Simulation summary

a free-standing (100) film of 6 cation layers cut from polar orthorhombic (Pca21) Hf0.5Zr0.5O2, polar axis c, Hf and Zr in alternate planes, 1×2 cell, bare, doped with 1 N for O and 1 F for O per 51 Å² cell, dopants in the second cation layer at the face with the lower vacuum level before doping by LDA on r2SCAN+rVV10 geometries (remark: the same calculation in r2SCAN+rVV10 missed its lab check; the doped film is only metastable; the doped film is only metastable with the dopants in the middle) => energy change on dopant segregation from the middle of the slab (negative if energetically preferred) -0.107 eV per N